Computed values

Compound, Space group, Case, Functional, Result
ZrMoN₂, "P6₃/mmc, No. 194", temperature: 300, Boltzmann equation in r2SCAN, "mean width of the phonons, as a share of their frequency, at 300 K by the Boltzmann equation in r2SCAN 0.60 %; share of the lattice thermal conductivity that is tunnelling between modes at 300 K by the Boltzmann equation in r2SCAN 1.00 %"
HfAu₂, "I4/mmm, No. 139", -, r2SCAN, density 17.27 g/cm³; energy above competing phases -40 meV/atom; cohesive energy 5.00 eV/atom; states at Fermi level 0.37 per eV per atom
CuMnVO4, Cmcm, -, Boltzmann equation in the hybrid HSE06, "mean width of the phonons, as a share of their frequency, at 300 K by the Boltzmann equation in HSE06 19.34 %"
Al₂CS, "R-3m, No. 166", -, HSE06, calculated least direct gap 4.03 eV
LiRhTiO₄, "Imma, No. 74", (110) face, r2SCAN, ionization energy 4.89 eV
Hf₂CuSi₂, "C2/m, No. 12", (311) face, r2SCAN, surface energy 2.04 J/m2
Y₃CBi, "Pm-3m, No. 221", -, r2SCAN, density 6.82 g/cm³; energy above competing phases 22 meV/atom; cohesive energy 5.14 eV/atom; states at Fermi level 0.58 per eV per atom
Lu₃GaO₆, "R-3, No. 148", -, Boltzmann equation in r2SCAN, "share of the lattice thermal conductivity that is tunnelling between modes at 300 K by the Boltzmann equation in r2SCAN 4.35 %; ratio of the best direction's lattice thermal conductivity to the worst's at 300 K by the Boltzmann equation in r2SCAN 1.18; lattice thermal conductivity in r2SCAN at 300 K in the worst direction 9.70 W/(m K); mean width of the phonons, as a share of their frequency, at 300 K by the Boltzmann equation in r2SCAN 1.86 %; mean lattice thermal conductivity at 300 K by the Boltzmann equation in r2SCAN 10.90 W/(m K)"